Computed values

We ran DFT (LDA) on TiNbCr2C2 (#99) and found that its density of states within about 0.2 eV of the Fermi level is 0.429 states/eV per atom.